Calculated properties

ordered Ge0.9Si0.1 in R3m, No. 160 was studied in GFN1-xTB (tight binding) (remark: without LO-TO splitting), where its highest zone-center phonon frequency equals 312 cm-1.

Within SevenNet-0 (machine-learned potential), Ba3InO in Pm-3m, No. 221 (remark: without LO-TO splitting) is found to have a highest zone-center phonon frequency of 179 cm-1.

Within GGA-PBEsol, Pb4SSe2Te in P4/mmm, No. 123 (remark: without LO-TO splitting) is found to have a highest zone-center phonon frequency of 183 cm-1.

Within r²SCAN, Au2C in P63/mmc, No. 194 (remark: without LO-TO splitting) is found to have a highest zone-center phonon frequency of 234 cm-1.

Within PET-MAD-S 1.6 (machine-learned potential), GaAlSSe2 in Cc, No. 9 (remark: without LO-TO splitting) is found to have a highest zone-center phonon frequency of 477 cm-1.

NbWSiC3 in P3m1, No. 156 was studied in GGA-PBEsol (remark: without LO-TO splitting), where its highest zone-center phonon frequency equals 740 cm-1.

Ca4AsSbO in I4mm, No. 107 (biaxially strained by +1.6% in the (100) plane, cell otherwise fixed) was studied in MACE-MPA-0 (machine-learned potential) (remark: without LO-TO splitting), where its highest zone-center phonon frequency equals 347 cm-1.

Within GGA-PBEsol, TiHfCN in P4mm, No. 99 (remark: without LO-TO splitting) is found to have a highest zone-center phonon frequency of 691 cm-1.

Within HISS, Fr2Cs3NaH6 in Cm, No. 8 (remark: without LO-TO splitting) is found to have a highest zone-center phonon frequency of 786 cm-1.

ScSnTe in P4/nmm, No. 129 (+0.5% (001) biaxial strain) was studied in GGA-PBEsol (remark: without LO-TO splitting), where its highest zone-center phonon frequency equals 198 cm-1.

Within PET-OMat-S (machine-learned potential), MgIn2GeN4 in I-42m (on the lattice of MgIn2SnN4) (remark: without LO-TO splitting) is found to have a highest zone-center phonon frequency of 582 cm-1.

Within PET-OMAD-S (machine-learned potential), Hg2GeSnBi4 in I-4 (remark: without LO-TO splitting) is found to have a highest zone-center phonon frequency of 171 cm-1.